Simulation summary

non-spin-polarized r2SCAN+rVV10//rev-vdW-DF2 in VASP run on reaction SiBr3N(CH3)2* → SiBr2N(CH3)2* + Br* on C54-TiSi2(111) (remark: the same calculation in rev-vdW-DF2 missed its lab check; these minima needn't be the lowest) finished: forward activation energy from the local minimum immediately preceding the transition state = 0.616 eV, reverse activation barrier from the local minimum immediately after the transition state = 1.045 eV
HSE06 run on ceria (CeO2) (space group #225), As-on-O substitution (remark: r2SCAN misplaces the host's 4f levels; a lower state may be missing; the host's gap may be too narrow; not checked against measurements) finished: (+3/+1) charge transition level above the VBM = 2.87 eV, (+3/+1) charge transition level below the CBM = 0.76 eV
r2SCAN run on one additional C atom incorporated in an amorphous Ta4N5 matrix, in one cell, at the highest saddle of the easiest endless path, with nearby atoms N 1.45, Ta 2.09, Ta 2.22, Ta 2.25, Ta 2.33 Å away (remark: a learned potential made the glass; no mode is imaginary here, as the unstable one also moves the host) finished: vibration frequency of the softest of the three carbon modes in a static host = 259 cm^-1, intermediate of the three vibrational eigenfrequencies of the C atom in a static host = 665 cm^-1, highest of the three local vibrational mode (LVM) frequencies of C in the frozen host = 832 cm^-1
PBEsol run on cubic RuAl intermetallic (space group #221), under a constant hydrostatic tension of 2 GPa, in tension along [111], other stresses relaxed, stress and strain counted from the hydrostatic state (remark: past the first instability in r2SCAN) finished: true stress at 30% tensile strain = 22.7 GPa